HCOOH adsorbed on Mo(110) precovered with 2.3 acac per nm², 1.75 nm² cell, acac: acetylacetonate / rev-vdW-DF2 (remark: this method missed its lab check on clean surfaces; the layer has a lower arrangement that the search missed; the clean surface's cell may differ in width) / change in adsorption energy from the clean surface (positive if weaker): 0.50 eV
H2 adsorbed on a (211) rhodium surface already carrying 2.2 acetylacetonate groups per square nanometer, 1.78 nm² cell, acac: acetylacetonate / optB88-vdW//rev-vdW-DF2 (remark: the same calculation in rev-vdW-DF2 missed its lab check on clean surfaces; it may split as it lands; the clean surface's cell may differ in width) / change in adsorption energy from the clean surface (positive if weaker): 0.38 eV
C2H5 adsorbed on Ru(0001) precovered with 1.3 dmpd per nm², 1.59 nm² cell, dmpd: 2,4-dimethylpentadienyl / rev-vdW-DF2 (remark: this method missed its lab check on clean surfaces; the clean surface's cell may differ in width) / change in adsorption energy from the clean surface (positive if weaker): 0.17 eV
SiH(CH3)3* on Si-precovered Ir(111), 7.8 Si nm⁻², 1.03 nm² cell / RPBE//rev-vdW-DF2 (remark: the same calculation in rev-vdW-DF2 missed its lab check on clean surfaces; it may split as it lands) / change in adsorption energy from the clean surface (positive if weaker): -0.12 eV